DFT results

compound, space group, experiment, functional, result
Cu2ZnAl, P4/mmm, -, r2SCAN meta-GGA, field gradient Vzz (Cu) -1.05 ×10²¹ V/m²; field gradient's asymmetry (Cu) 0.57; quadrupole coupling size (Cu) 5.58 MHz; highest NQR line (Cu) 2.94 MHz; field gradient Vzz (Zn) 0.16 ×10²¹ V/m²; field gradient's asymmetry (Zn) 0.00
SnMnTeO6, P321, -, HSE06 hybrid DFT, calculated band gap 2.05 eV
ScGdO3, Imma, "ScGdO3 (perovskite, Pnma): density 6.638 g/cm³ (from unit-cell volume)", r2SCAN meta-GGA, energy above hull 54 meV/atom; cohesive energy 7.06 eV/atom; density 6.55 g/cm³
U3AgK3S8, R-3m, -, r2SCAN+rVV10, formation energy -1.56 eV per atom
In6SrBa5, Immm, -, r2SCAN meta-GGA, log moment slope with log volume 4.56; hydrostatic bulk modulus 23.3 GPa
CuYCs2Br6, Fm-3m, -, r2SCAN+rVV10 shifted to the HSE06 gap, refractive index at long wavelengths 1.87; electronic permittivity 3.48; refractive index at 589 nm 1.91; Abbe number 28; onset of direct absorption at 1 per μm 4.34 eV; calculated onset above band gap 0.20 eV
CaCs2H2F2, I4/mmm, -, r2SCAN meta-GGA, energy above hull 0.0 meV/atom; cohesive energy 3.40 eV/atom; density 3.63 g/cm³
Au2Mg5Y, Immm, -, r2SCAN meta-GGA, unscreened plasma energy of free electrons 5.70 eV; least unscreened plasma energy over polarisations 5.56 eV; lowest plasmon 10.32 eV; plasmonic quality −ε1/ε2 at 633 nm 0.92; sunlight absorbed by an opaque piece 27 %; daylight through a 10 nm film 28 %